Task: estimate the one-shot HSE06 on r²SCAN+rVV10 orbitals and geometries result for an antipolar Pbca ZrO2 (001) slab in vacuum (6 cation layers) (indexed on a 10.1 × 5.3 × 5.1 Å cell, bare, doped with 1 Ge for Zr per 53 Å² cell, dopants in the outermost cation layer) (remark: not checked against measurements).
Answer: solution energy (taking up rutile GeO2 and giving off monoclinic ZrO2) -0.373 eV per Ge